crystal & symmetry & system & theory & average DOS within approximately ±0.2 eV of the Fermi level [states/eV per atom] & E(ε) − E(0) [meV per atom] & mean biaxial stress (tension positive) [GPa] \\
\hline
orthorhombic BiSb$_3$SeTe$_5$ & Imm2, no. 44 & ε$_{biax}$ = -0.75% in the (001) plane & DFT-PBEsol & 0.611 & 1.075 & -0.522 \\